ScUS$_3$ [Cmcm] by r2SCAN meta-GGA => magnetization M 0.0 Bohr magnetons per atom
Gd$_2$UO$_3$N$_2$ [R$\bar{3}$m] by r2SCAN meta-GGA => calculated energy band gap 1.6 eV
UAgP [P6$_3$/mmc] by DFT (PBE) => mass per unit volume 10.39 g/cm³, decomposition energy (negative if stable) 537 meV/atom, atomisation energy per atom 4.22 eV atom⁻¹, DOS at the Fermi level 2.18 per eV per atom
Hf$_2$TiNbTe$_2$ [P4mm] by r2SCAN+rVV10 (remark: the magnetic order is undecided) => magnetization M 0.2 Bohr magnetons per atom